Computed values

With DFT-PBEsol, we obtain for Ba4MgSe5 [R-3m, #166] a hole mass (harmonic mean over directions) of 0.513 m_e, a shear modulus (Hill average) of 20.10 GPa, a Young's modulus (Hill average) of 52.21 GPa, an elastic constant C11 of 62.93 GPa and an elastic constant C12 of 32.68 GPa.